DFT results

Task: estimate the DFT (r2SCAN) result for AgPdAl2 (space group Fm-3m).
Answer: ΔEf -0.45 eV atom⁻¹

Q: What does PBEsol+D3 give for Ag2Al (space group C2/m)?
A: The calculated band gap Eg is 0.00 eV.

Task: estimate the DFT (LDA) result for Ba3S2Se (space group P-3m1).
Answer: lowest optical-branch frequency at the BZ center (negative for an imaginary mode) 66.65 cm^-1

Q: What does DFT (r2SCAN) give for Sn6SiC (space group P3m1) (biaxially strained by +1.5% in the (0001) plane, cell otherwise fixed) (remark: without LO-TO splitting)?
A: The highest-frequency Γ mode without LO–TO splitting is 525 cm^-1.